Formula, System, Method, Remark, Result
Ag, "palladium–vacancy pair moving on the silver sublattice, path: the lowest for long-range travel", RPBE, a rival form or path lies close; the same calculation in PBEsol missed its lab check, "activation volume for migration (positive when the barrier increases with pressure) 4.1 Å^3; strain derivative of the migration barrier for biaxial strain in the (111) plane (tensile positive), minimum over orientations -22 meV/%; strain derivative of the migration barrier for biaxial strain in the (111) plane (tensile positive), maximum over orientations -21 meV/%; lower limit over orientations of the slope of hopping barrier versus tensile strain, uniaxial loading along [100] -50 meV/%; upper limit over orientations of the slope of hopping barrier versus tensile strain, uniaxial loading along [100] 20 meV/%"
monoclinic ZrO2, "interstitial calcium (Ca_i) diffusion, path: the lowest for long-range travel within one plane, charge +2", HSE06, a rival form or path lies close; not checked against measurements, "activation volume for migration (positive when the barrier increases with pressure) 7.8 Å^3; biaxial strain sensitivity of the activation energy for migration, (001) plane, tension positive -25 meV/%; strain coefficient of the migration energy under uniaxial tension along [100] -27 meV/%"
Si, "interstitial palladium (Pd_i) diffusion, path: the lowest for long-range travel, charge 0", r2SCAN, this method missed its lab check, "activation volume for migration (positive when the barrier increases with pressure) 5.3 Å^3; biaxial strain sensitivity of the activation energy for migration, (001) plane, tension positive -40 meV/%; lower limit over orientations of the slope of hopping barrier versus tensile strain, uniaxial loading along [110] -28 meV/%; upper limit over orientations of the slope of hopping barrier versus tensile strain, uniaxial loading along [110] -10 meV/%"
cubic In2O3, "lanthanum–vacancy pair moving on the indium sublattice, path: the lowest for long-range travel, charge -3", r2SCAN, a rival form or path lies close; not checked against measurements, "activation volume for migration (positive when the barrier increases with pressure) 3.3 Å^3; strain derivative of the migration barrier for biaxial strain in the (001) plane (tensile positive), minimum over orientations -149 meV/%; strain derivative of the migration barrier for biaxial strain in the (001) plane (tensile positive), maximum over orientations 69 meV/%; lower limit over orientations of the slope of hopping barrier versus tensile strain, uniaxial loading along [110] -79 meV/%; upper limit over orientations of the slope of hopping barrier versus tensile strain, uniaxial loading along [110] 63 meV/%"